DFT results

* CaBiO2Cl [Pnma]: r2SCAN with the gap of HSE06, with independent particles 193 nm k value of the film 0.80, film RI at 193 nm 2.41
* RbMn4O8 [C2/m]: r²SCAN bulk elastic modulus 53 GPa
* Mo3Tc2Si3 [I4/m]: r²SCAN E_form -0.4 eV/atom
* Ca5Ge4Te9 [P-3m1]: r2SCANh E_form -1.0 eV/atom
* ordered CdSe1.5S0.5 [Pc], (1 0 0) slab: r2SCAN+rVV10 surface formation energy 0.4 J/m^2
* BaPd2Al2 [I4/mmm], (0 0 1) slab: r²SCAN surface formation energy 0.7 J/m^2
* Be11Si7O22N2 [P1]: r²SCAN frequency of the lowest Γ-point optical mode 163 1/cm, frequency of the highest optical mode at q = 0 neglecting LO–TO splitting 1157 1/cm
* barium molybdate (BaMoO4) [Pnma]: r2SCAN+U ρ 4.81 g/cm3, signed distance to the hull of all other phases (positive above) 44 meV/atom [measured: BaMoO4 (I41/a): density 4.975 g/cm³ (298 K)]
* CuBS [R3m]: r2SCAN+D4 ρ 4.49 g/cm3, signed distance to the hull of all other phases (positive above) 430 meV/atom
* Sc8N7 [Fm-3m]: GGA-PBEsol 300 K nanowire resistivity for a square cross section 8 nm on a side 51.7 micro-ohm cm
* disilicon carbide (Si2C) [Pna21]: r²SCAN E_form 0.5 eV/atom
* SnBi6Sb2Se [Imm2]: r2SCAN+rVV10 cell volume per atom 33 A^3/atom
* ScGaS3 [P61]: r²SCAN direction-averaged CLTE at 300 K (full QHA with r2SCAN) 8.9 10⁻⁶/K, degree of cancellation of the positive thermal expansivity contribution by negative-γ phonon modes at T = 300 K (r2SCAN meta-GGA) 3 %
* Li5Cd4SnSb3 [P-42m], gap: HSE06, wavelength: 365, period: 100, width: 30, height: 150: r2SCAN with the gap of HSE06, with independent particles film RI at 365 nm 3.89, 365 nm k value of the film 2.79
* CdIn [R-3m]: r2SCAN, from the optical spectrum intraband plasma frequency 9.13 eV
* CuBe4 [P21/m]: r²SCAN G 95 GPa, Young's modulus E 232 GPa